Computed values

According to CCSD(T)//ωB97X-D3(BJ), PtF6 + HCl → PtClF5 + HF (gas-phase protonolysis) (remark: the same calculation in ωB97M-V missed its lab check on activation energies; a large T1 diagnostic; strong spin-orbit coupling is left out; its basis overbinds saddles with such heavy atoms, so the barrier is probably too low) has a H(TS) − H(separated reactants) at 298 K for triplet step 1 of 2 of 12.1 kJ/mol.